Calculated properties

Compound & Theory & Remark & Result \\
\hline
Σ11 (110) twist grain boundary in fcc Al & r²SCAN + Landauer transport & this method missed its lab check & specific resistance 0.443 fΩ m²; average probability of electron reflection 37.7 %; area-normalised Landauer conductance, G/A 0.8514 ×10¹⁵ S/m² \\
CH3CH(ads) → CH2CH(ads) + H(ads) on Si-terminated IrSi(011) (axes b < a < c) & RPBE//rev-vdW-DF2 & - & barrier height from the adsorbed reactant to the transition state 1.14 eV \\